We ran PET-MAD-S 1.6+D3(BJ) (machine-learned potential) on Ba2AgN [R3m] (remark: without LO-TO splitting) and found that its highest Γ-point phonon frequency is 338 cm^-1.